compound; symmetry; case; method; ionization energy [eV]
Zn2SiF8(001) slab; C2/m; 8.5 Å thin film; AM05; 8.4